α-cristobalite SiO2(101) surface with 2.4 trimethylsiloxy groups/nm² and 2.4 OH/nm², etch step (*O)Si(CH3)3 + H2O(g) → (*O)Si(CH3)2(OH) + CH4(g) (H2O replacing CH3), A = 1.63 nm² per surface cell
functional: RPBE//r2SCAN+rVV10
remark: not checked against measurements; includes a rearrangement after desorption
energy of the desorbed gaseous product relative to its adsorbed state: -0.50 eV